DFT results

Compound & Case & Functional & Remark & Result \\
\hline
reaction MoHCp(CO)3* → MoCp(CO)3* + H* on Mo(110) precovered with 11.4 O per nm² & 1.75 nm² surface supercell & r2SCAN+rVV10//rev-vdW-DF2 & the same calculation in rev-vdW-DF2 missed its lab check on clean surfaces' barriers; a bond is so stretched that an adsorbate may be little more than its pieces; it may split as it lands; the layer has a lower arrangement that the search missed & energy barrier for the surface reaction from the adsorbed initial state 0.64 eV \\
the reaction Ir(C2H4)2(acac)* → Ir(C2H4)(acac)* + C2H4* on Ir(111) precovered with 7.4 O per nm² & 1.61 nm² cell, acac: acetylacetonate & optB88-vdW//rev-vdW-DF2 & the same calculation in rev-vdW-DF2 missed its lab check on clean surfaces' barriers & energy barrier for the surface reaction from the adsorbed initial state 1.00 eV \\
the reaction CH3CH2OH* → CH2CH2OH* + H* on Ru(0001) precovered with 1.3 dmbd per nm² & 1.59 nm² cell, dmbd: 2,3-dimethylbutadiene & rev-vdW-DF2 & this method missed its lab check on clean surfaces' barriers & energy barrier for the surface reaction from the adsorbed initial state 0.67 eV; reverse barrier referenced to the products adsorbed separately 0.78 eV \\
reaction AlH(N(CH3)2)2* → AlH(N(CH3)2)* + N(CH3)2* on Al-terminated D023-ZrAl3(110) & - & r2SCAN+rVV10//rev-vdW-DF2 & the same calculation in rev-vdW-DF2 missed its lab check & energy barrier for the surface reaction from the adsorbed initial state 0.99 eV; apparent activation barrier, referenced to the gas-phase reactant -2.31 eV \\
Al–Cl bond cleavage (Al(CH$_{3}$CH(CH$_{2}$)CH$_{3}$)3Cl* → Al(CH$_{3}$CH(CH$_{2}$)CH$_{3}$)3* + Cl*) on the Al/Ru termination of RuAl(110) & - & optB88-vdW//rev-vdW-DF2 & the same calculation in rev-vdW-DF2 missed its lab check; the barrier may be too low, as DFT didn't follow the whole path & energy barrier for the surface reaction from the adsorbed initial state 0.49 eV \\